GdCu4In in F-43m, No. 216, neutral In monovacancy, simulation box of 24 atoms | HSE | calculated HOMO-LUMO energy gap ΔE_HL: 0.000 eV
Sc2SbSe in P-6m2, Sn substituting for Sb, 1 in 12 | r²SCAN | density of electronic states g(E) within roughly 0.4 eV on either side of the Fermi level: 0.468 states/eV per atom
Hf2Zr2NbN5 in I4mm, No. 107, N-site P (next to 4 Hf and 2 Zr), 1 out of 25 | GGA-PBEsol (remark: doubtful: two programs disagree under PBEsol) | energy of substitution: 3.6 eV
BeCd2SeTe2 in Imm2 | GGA-PBEsol | V/N: 28 Å³ per atom
RbAgF2 (10-10) in R-3m, No. 166, thickness t = 4.7 Å | HSE03 | E_vac − E_VBM: 5.4 eV
Ba2CuGe2O7 (100) in P-421m, No. 113, thickness t = 8.5 Å | MACE-MPA-0 (machine-learned potential) | surface energy: 1.3 J/m²
PdSeI2 (010) in P-1, No. 2, thickness t = 12.8 Å | MACE-MPA-0+D3(BJ) (machine-learned potential) | surface energy: 0.4 J/m²
hcp barium in P63/mmc, No. 194, neutral lattice vacancy, simulation box of 36 atoms | r2SCAN+D3(BJ) | density of electronic states g(E) within roughly 0.4 eV on either side of the Fermi level: 1.768 states/eV per atom
PtSnSe in Pca21, (100) surface, 12.5 Å film | HSE | E_vac − E_VBM: 4.8 eV
Co3NiPt4 in P1, No. 1 | r²SCAN | V/N: 13 Å³ per atom
Cu2Sb2Se5 in C2/m, No. 12, ultrathin sheet, 1-layer slab | vdW-DF2 | vacuum work function: 5.9 eV
Sc2CS (11-20) in P63/mmc, No. 194, thickness t = 5.1 Å | N12 | electron affinity: 3.3 eV
Co2Pt in I4/mmm, (110) surface, 3.7 Å film | PBEsol+SOC | surface energy: 2.6 J/m²
NbW7 in P4/mmm, No. 123, W-site Ti (site 4 of 4), 1 out of 28 | r²SCAN | cell parameter a: 4.499 Å | c-axis length: 6.365 Å | average bond length at the dopant site (8 nearest neighbors): 2.767 Å | relative change in mean atomic volume: -0.090 %
Hf4CN in I41md | PET-MAD-S 1.6 (machine-learned potential) | ΔE_f: -1.1 eV atom⁻¹
SrAgAl2Si (100) in Imm2, No. 44, thickness t = 4.2 Å | LDA | density of electronic states g(E) within roughly 0.2 eV on either side of the Fermi level: 0.469 states/eV per atom